- LiAgGeS3 in P21: PET-OMat-S (machine-learned potential) volume 21.8 Å³/atom
- cubic cesium lead bromide in Pm-3m: WC calculated band-gap energy 1.44 eV
- Hf3Ti4N7 in C2/m: PET-OMAD-S (machine-learned potential) lowest zone-centre optic mode frequency (negative when imaginary) 102.0 cm-1
- defect chalcopyrite HgAl2Te4: HSE06 calculated band-gap energy 2.04 eV
- ScRuFe2O6 in R3: PBE volume 10.8 Å³/atom
- ScBi2AlO6 in P-6m2: LDA (remark: without LO-TO splitting) ω_max(Γ) 804 cm-1
- Sc2InAlN4 in P4/mmm: PET-OMAD-S (machine-learned potential) lowest zone-centre optic mode frequency (negative when imaginary) -38.89 cm-1
- CsCdF2I in Pmmm: PET-MAD-S 1.6 (machine-learned potential) ΔHf -2.17 eV/atom